{"formula": "Cd3HgSb4As2P2", "sg": "Cm, monoclinic", "xc": "LDA (VWN)", "remark": "doubtful: it includes the strain energy of another functional's geometry", "energy of mixing ΔE_mix (reference states: Cd3HgSb4As4 and Cd3HgSb4P4, both in space group R3m) [meV atom⁻¹]": 4.073}